MgY2O4 (#139) / r2SCAN / average electron effective mass: 0.52 mₑ
beta-Ge3N4 (P63/m), +3% biaxial strain in the (0001) plane, other dimensions held / PBE / average electron effective mass: 0.21 mₑ
Mg5ZnO6 (#12), sheared by +1.5% between the [001] and [010] axes / PBEsol / average electron effective mass: 0.33 mₑ
MoSeS (molybdenum sulfide selenide) (#164), under biaxial strain of +0.8% in the (0001) plane / rev-vdW-DF2 / average electron effective mass: 0.62 mₑ
WMo3S8 (P-6m2), +0.75% uniaxial strain along [11-20] / r2SCAN (remark: doubtful) / average electron effective mass: 0.59 mₑ
CuAlTi2O6 (R3) / r2SCAN+D3(BJ) (remark: doubtful) / average electron effective mass: 3.15 mₑ
Ge2NCl (#31) / PBE / average electron effective mass: 0.44 mₑ
TaVO5 (Pm), on the lattice of TaNbO5 / BLYP / average electron effective mass: 0.77 mₑ
AgAuO (#67), +0.8% uniaxial strain parallel to [100] / PBEsol / average electron effective mass: 0.43 mₑ
RbLiMgF4 (P4/mmm), at 8 GPa / r2SCAN / average electron effective mass: 0.59 mₑ
Sn4S7Se (Cm), +1% uniaxial strain along [001] / PBE+D3(BJ) / average electron effective mass: 0.38 mₑ
Mg3CdZn2O6 (#8), under biaxial strain of +2% in the (001) plane / PBE / average electron effective mass: 0.25 mₑ
CdBe3Te4 (#8) / PBE+D3(BJ) / average electron effective mass: 0.39 mₑ
Li3TaO4 (lithium orthotantalate) (#31), +1% strain along [001], no Poisson relaxation / PBE / average electron effective mass: 0.69 mₑ
AsSbI6 (#146) / vdW-DF-cx / average electron effective mass: 0.56 mₑ
Al4MgZnO8 (#216), under biaxial strain of +2% in the (111) plane / PBE / average electron effective mass: 0.34 mₑ
defect chalcopyrite CdAl2Te4 (I-4), -3% biaxial strain in the (001) plane / RPBE+D3 / average electron effective mass: 0.30 mₑ
PbSn3O4 (Cm) / PBE / average electron effective mass: 0.28 mₑ
MgGe2ZrO5 (#156) / rVV10 (remark: doubtful) / average electron effective mass: 0.74 mₑ
matlockite-type SrFCl, +1.5% uniaxial strain parallel to [100] / PBEsol / average electron effective mass: 0.55 mₑ
cubic SrSnO3 (Pm-3m) / LAK / average electron effective mass: 0.24 mₑ
Y2ScInN4 (Pmmm) / PBE / average electron effective mass: 0.20 mₑ
AlP (aluminum phosphide) (#166), 12 GPa / LDA (remark: doubtful: the gap is so narrow that the bands may be inverted) / average electron effective mass: 0.17 mₑ
ScInSi2O7 (#15) / mBJ / average electron effective mass: 0.69 mₑ
CdZn3S4 (P3m1), -1.2% uniaxial strain along [1-100] / PBEsol / average electron effective mass: 0.16 mₑ
Cd2Zn2S3Se (#160), -1.5% uniaxial strain parallel to [0001] / r2SCAN / average electron effective mass: 0.16 mₑ
layered lithium niobite / LDA (remark: doubtful) / average electron effective mass: 1.72 mₑ
Zn2SnSiO6 (#146), under biaxial strain of +2.4% in the (0001) plane / PBEsol / average electron effective mass: 0.23 mₑ
Hf3TiO8 (#65) / AM05+U / average electron effective mass: 1.44 mₑ
Pb2ZrSnO6 (#123) / PBEsol / average electron effective mass: 0.28 mₑ
TiSiO4 (titanium orthosilicate) (#5), +2% biaxial (010) strain at constant perpendicular cell length / WC (remark: doubtful) / average electron effective mass: 1.98 mₑ
HfTiO4 (hafnium titanate) (#7), +1.5% uniaxial strain parallel to [001] / PBEsol (remark: doubtful) / average electron effective mass: 2.72 mₑ